DFT results

| Compound | Symmetry | Case | Theory | Remark | Result |
|---|---|---|---|---|---|
| Bi8Se3S | P3m1, trigonal | +0.8% uniaxial strain along [0001] | DFT-PBE | - | DOS near E_F (about ±0.4 eV) 0.432 states/eV per atom; axial stress under uniaxial loading (tensile positive) 0.322 GPa |
| Fe2PtNi5 | Pmm2 | +3% uniaxial strain along [001] | DFT-PBEsol | - | DOS near E_F (about ±0.4 eV) 0.914 states/eV per atom; spin polarisation of the electronic states near the Fermi level -54.88 %; maximum local spin moment 2.920 Bohr magnetons; energy difference ΔE with respect to the unstrained lattice 5.682 meV per atom; axial stress under uniaxial loading (tensile positive) 5.528 GPa |
| WS3 | I4/mcm | at 3 GPa | LAK | - | DOS near E_F (about ±0.4 eV) 0.189 states/eV per atom |
| TaNbN2 | C2 | +0.5% biaxial strain in the (010) plane | DFT-PBE | - | DOS near E_F (about ±0.4 eV) 0.132 states/eV per atom; energy difference ΔE with respect to the unstrained lattice 1.013 meV per atom; mean biaxial stress (tension positive) 2.929 GPa |
| VMnAlC | P3m1, trigonal | P3m1 order with 33% unlike pairs | DFT-r2SCAN | - | DOS near E_F (about ±0.4 eV) 0.426 states/eV per atom; spin polarisation of the electronic states near the Fermi level -19.57 %; maximum local spin moment 2.589 Bohr magnetons |
| PdNiSi4 | R-3m, rhombohedral | - | DFT-PBEsol | - | DOS near E_F (about ±0.4 eV) 0.304 states/eV per atom |
| HgMnSSe | R3m, rhombohedral | on the lattice of CdMnSSe | DFT-PBEsol | - | DOS near E_F (about ±0.4 eV) 0.508 states/eV per atom; maximum local spin moment 3.576 Bohr magnetons |
| TiCo6Ge3Si3 | P6mm, hexagonal | - | rSCAN | - | DOS near E_F (about ±0.4 eV) 0.553 states/eV per atom; spin polarisation of the electronic states near the Fermi level -2.01 %; maximum local spin moment 0.434 Bohr magnetons |
| TaWAl10 | P312 | +2.4% uniaxial strain along [11-20], other dimensions held | DFT-PBE | doubtful | DOS near E_F (about ±0.4 eV) 0.305 states/eV per atom |
| HfTi2SnS8 | C2/m | - | WC | - | DOS near E_F (about ±0.4 eV) 0.216 states/eV per atom |
| rhombohedral Sb | R-3m | - | r2SCAN+D3(BJ) | doubtful | DOS near E_F (about ±0.4 eV) 0.157 states/eV per atom |
| TiTaNbCo9 | P4mm, tetragonal | - | MS2 | - | DOS near E_F (about ±0.4 eV) 0.619 states/eV per atom |
| Sn9Si7 | Cmm2, orthorhombic | -1.6% biaxial strain in the (001) plane | DFT (LDA) | - | DOS near E_F (about ±0.4 eV) 0.096 states/eV per atom |
| Sr5Bi3 | P63/mcm, hexagonal | +2.25% uniaxial strain along [1-100], other dimensions held | DFT-PBEsol | - | DOS near E_F (about ±0.4 eV) 0.338 states/eV per atom; energy difference ΔE with respect to the unstrained lattice 3.950 meV per atom; axial stress under uniaxial loading (tensile positive) 1.518 GPa |
| ScTaNi2Ga2 | Pmc21, orthorhombic | on the lattice of ScTaPt2Ga2 | r2SCAN+rVV10 | - | DOS near E_F (about ±0.4 eV) 0.733 states/eV per atom |
| delta-MoN | P63mc, hexagonal | +1% biaxial strain in the (0001) plane | DFT (LDA) | doubtful: the average over energy may be far from the value at the Fermi level itself, and can even change the other way | DOS near E_F (about ±0.4 eV) 0.395 states/eV per atom |
| RuCoNi2Si8 | P2/m | -3% biaxial strain in the (001) plane, other dimensions held | DFT-PBE | - | DOS near E_F (about ±0.4 eV) 0.226 states/eV per atom |
| Hf5Se6Te4 | P3m1 | - | WC | - | DOS near E_F (about ±0.4 eV) 0.207 states/eV per atom |
| Fe3Co6InAl2 | Immm | -3.6% biaxial strain in the (001) plane | RPBE | - | DOS near E_F (about ±0.4 eV) 0.419 states/eV per atom; spin polarisation of the electronic states near the Fermi level -0.68 %; maximum local spin moment 2.780 Bohr magnetons |
| Pb2Ge5Si5 | P3m1 | -0.8% biaxial strain in the (0001) plane | DFT-PBE | - | DOS near E_F (about ±0.4 eV) 0.115 states/eV per atom |
| Ta2V3Si | P63/mmc, hexagonal | +4.5% biaxial strain in the (0001) plane, other dimensions held | DFT-r2SCAN | - | DOS near E_F (about ±0.4 eV) 1.058 states/eV per atom; energy difference ΔE with respect to the unstrained lattice 69.07 meV per atom; mean biaxial stress (tension positive) 15.10 GPa |
| Hf3Ni2Si3 | Cmcm, orthorhombic | +1.2% biaxial strain in the (100) plane | DFT-PBEsol | - | DOS near E_F (about ±0.4 eV) 0.491 states/eV per atom; energy difference ΔE with respect to the unstrained lattice 3.844 meV per atom; mean biaxial stress (tension positive) 3.521 GPa |
| Ta2Nb3MoC6 | P3m1, trigonal | -3% biaxial strain in the (11-20) plane, other dimensions held | DFT-r2SCAN | - | DOS near E_F (about ±0.4 eV) 0.329 states/eV per atom |
| Ga3Ni3P4Cl4 | Imm2, orthorhombic | - | DFT-PBE | - | DOS near E_F (about ±0.4 eV) 0.319 states/eV per atom |